DFT results

A neutral vacant antimony site (site 3 of 3) in ordered Ga₀.₂₅Al₀.₇₅As₀.₂₅Sb₀.₇₅ (P3m1, trigonal) (32-atom simulation cell) was studied in N12 (remark: doubtful), where its M_tot per cell equals 0.334 μ_B and its maximum atom-resolved spin moment equals 0.020 μ_B.

Within r2SCAN meta-GGA, a neutral Se-on-Ga antisite in Ga2Se3 (I41md) (40-atom cell) is found to have a M_tot per cell of 1 μ_B and a maximum atom-resolved spin moment of 0.337 μ_B.

A neutral Cl vacancy in Rb2OsF2Cl4 (C2/m) (36-atom cell) was studied in r²SCAN+D3(BJ)-ATM (remark: doubtful: the run may have ended in a false, metastable or unconverged electronic or spin state), where its M_tot per cell equals 7 μ_B and its maximum atom-resolved spin moment equals 1.132 μ_B.

Within PBEsol+SOC, a rhodium atom occupying a magnesium lattice site (4-fold site) in Mg₃Nb₆O₁₁ (P3̄m1, trigonal) (1 of 6 replaced) is found to have a M_tot per cell of 2.981 μ_B, a maximum atom-resolved spin moment of 1.740 μ_B and a maximum magnitude of the site-projected orbital moment of 0.316 μ_B.